Computed values

a-In–Ga–Zn–O with cation ratio In:Ga:Zn = 4:2:3, O atom (bonded to 2 In and 1 Ga at 1.82 to 2.11 Å), defect-free, quenched sample 2 by r2SCAN (remark: such values missed their lab check; a learned potential made the glass) -> C_Q (e²qQ/h) of ¹⁷O 4.00 MHz, quadrupolar asymmetry 0.56
the reaction Ir(CH3NC(CH2)NCH3)(CO)2* → Ir(CO)2* + CH3NC(CH2)NCH3* on Si-terminated IrSi(011) (axes b < a < c) by harmonic transition-state theory on rev-vdW-DF2 (remark: this method missed its lab check on barriers) -> log10(k<sub>1</sub>/s⁻¹), forward step, T = 200 °C 7.3, log10(k<sub>1</sub>/s⁻¹), forward step, T = 300 °C 8.3, log10(k<sub>1</sub>/s⁻¹), forward step, T = 400 °C 9.1, log10 of the reverse rate constant in s⁻¹ at 300 °C, per site at unit coverages 4.0
2×1 dimer-reconstructed (100) face of Si<sub>0.5</sub>Ge<sub>0.5</sub>, with one H bonded to each dimer atom, once it has adsorbed 1.6 × 10¹⁴ O cm⁻², 1.23 nm² cell by r2SCAN+rVV10 (remark: a rebuilt layer, which a real surface needn't reach; one random arrangement of the alloy; this method missed its lab check on level shifts) -> ΔE<sub>vac</sub> vs. the unmodified surface (referenced to the potential deep in the slab) 0.05 eV
Pca2_1 ZrO<sub>2</sub> (010) slab in vacuum (6 cation layers), polar axis c, with 1 × (3 O replaced by 2 N) on each face per 27 Å² cell by r2SCAN+rVV10 (remark: not checked against measurements) -> avg. cation Bader charge, cation layer no. 1 from surface, avg. of both faces 2.40 e, avg. cation Bader charge, cation layer no. 2 from surface, avg. of both faces 2.59 e, avg. cation Bader charge, cation layer no. 3 from surface, avg. of both faces 2.68 e